Calculated properties

When CrAsSe3 (space group C2/m) (temperature: 300, mass of: As, mass: 31.0) is calculated with Boltzmann equation in r²SCAN+rVV10, with As's mass set to 31, the mean phonon Γ/ω at 300 K (r2SCAN BTE, atomic mass of one species altered) is 1.11 %, the coherence fraction κ_C/(κ_P + κ_C) at 300 K from r2SCAN BTE calculations with one element's mass modified is 2.36 %, the four-phonon scattering fraction for heat-carrying modes at 300 K from the Boltzmann transport equation with r2SCAN and an altered atomic mass for one element is 4.2 % and the phonon mean free path at 50% cumulative lattice thermal conductivity at 300 K (BTE, r2SCAN, one element's mass changed) is 63.7 nm. When Hf₇B₆CN₂ (space group Cmmm, No. 65) (temperature: 300, mass of: Hf, mass: 45.0) is calculated with Boltzmann equation in r²SCAN, with Hf's mass set to 45, the mean phonon Γ/ω at 300 K (r2SCAN BTE, atomic mass of one species altered) is 0.43 %, the coherence fraction κ_C/(κ_P + κ_C) at 300 K from r2SCAN BTE calculations with one element's mass modified is 1.14 %, the four-phonon scattering fraction for heat-carrying modes at 300 K from the Boltzmann transport equation with r2SCAN and an altered atomic mass for one element is 3.2 % and the phonon mean free path at 50% cumulative lattice thermal conductivity at 300 K (BTE, r2SCAN, one element's mass changed) is 77.0 nm. We ran Boltzmann equation in r²SCAN, with N's mass set to 92.9 on Nb₃SiN (space group Cmcm, No. 63) (temperature: 300, grain: 20, mass of: N, mass: 92.9) and found that its mean phonon Γ/ω at 300 K (r2SCAN BTE, atomic mass of one species altered) is 0.47 %, its coherence fraction κ_C/(κ_P + κ_C) at 300 K from r2SCAN BTE calculations with one element's mass modified is 0.80 %, its four-phonon scattering fraction for heat-carrying modes at 300 K from the Boltzmann transport equation with r2SCAN and an altered atomic mass for one element is 4.3 % and its phonon mean free path at 50% cumulative lattice thermal conductivity at 300 K (BTE, r2SCAN, one element's mass changed) is 41.4 nm. We ran Boltzmann equation in r²SCAN, with Ge's mass set to 300 on AgCuHgGeTe₄ (space group I4̄, No. 82) (temperature: 300, mass of: Ge, mass: 300.0) and found that its mean phonon Γ/ω at 300 K (r2SCAN BTE, atomic mass of one species altered) is 4.10 %, its coherence fraction κ_C/(κ_P + κ_C) at 300 K from r2SCAN BTE calculations with one element's mass modified is 5.00 %, its four-phonon scattering fraction for heat-carrying modes at 300 K from the Boltzmann transport equation with r2SCAN and an altered atomic mass for one element is 21.0 % and its phonon mean free path at 50% cumulative lattice thermal conductivity at 300 K (BTE, r2SCAN, one element's mass changed) is 92.6 nm.